Compound & Symmetry & Theory & Volume per atom [Å3/atom] \\
\hline
MnO(OH)₂ & Ama2, no. 40 & r²SCAN+U & 8.4 \\